crystal & space group & system & functional & remark & spin polarization near E_F [%] \\
\hline
Co4Ni3 & P63/m, no. 176 & (0001) surface, t_film = 9.9 Å & DFT-PBEsol & doubtful & -71.84 \\